Calculated properties

K3 La1 O3 (Imma)
functional: r²SCAN
nearest neighbours (La–O): 2.23 Å
nearest neighbours (K–O): 2.60 Å

Ag1 Si3 Y2 (Fmmm)
functional: r²SCAN
colour CIELAB (L*): 77
colour CIELAB (a*): -1
colour CIELAB (b*): 7
colour CIELAB (C*): 7

Mn11 O16 Zn1 (C222)
functional: HSE06
sizes of the largest moments within atomic spheres (Mn): 4.06 μB

La2Pt3GaAl4 (P-4m2)
functional: r²SCAN
states at Fermi level with spin-orbit coupling: 0.60 per eV per atom

Ca2 Cu4 La1 Si4 (Immm)
functional: r²SCAN
unscreened plasma energy of free electrons: 4.25 eV
least unscreened plasma energy over polarisations: 4.09 eV
lowest plasmon: 14.22 eV
plasmonic quality −ε1/ε2 at 633 nm: 0.11
sunlight absorbed by an opaque piece: 45 %
daylight through a 10 nm film: 40 %

ZrCuZn (Immm)
functional: r²SCAN
states at the Fermi level: 0.53 per eV per atom

Al3 Au4 Ga1 La2 (P4̄m2)
functional: r²SCAN
reflectance (450 nm): 50 %
reflectance (550 nm): 56 %
reflectance (633 nm): 56 %
reflectance (650 nm): 57 %

cubic Laves phase YbFe2 (Fd-3m)
functional: r²SCAN
theoretical band gap with spin-orbit coupling: 0.00 eV